PBE0 gives ordered Ba2ZnSb0.5As0.5Bi (Cm, monoclinic) (in the unit cell of Sr4Zn2SbAsBi2) a computed smallest direct gap of 1.254 eV.